- Sc6Pd2Ga3Sn intermetallic (I4mm, #107): DFT-r2SCAN theoretical band gap 0.00 eV
- hafnium zirconium platinum germanide HfZr2Pt4Ge4 (Immm, #71): DFT (LDA) density of states N(E) averaged over approximately E_F ± 0.4 eV 0.370 states/eV per atom
- strontium vanadium iodide SrVI4 (P2/m, #10): DSH theoretical band gap 5.06 eV
- iridium boride Ir2B3 (P6_3/mmc, #194), with the lattice vectors of Co2B3: DFT-HSE06 theoretical band gap 0.00 eV